Calculated properties

Calculations on Zr3P4 (I-43d, No. 220) with PET-OMat-S (machine-learned potential) yield a frequency of the lowest Γ-point optical mode (negative values denote imaginary frequencies) of 87.86 1/cm.
With HSE06+D3(BJ), we obtain for As2OSeS (P1, No. 1) (-0.8% equibiaxial strain in (010)) a frequency of the lowest Γ-point optical mode (negative values denote imaginary frequencies) of 52.89 1/cm.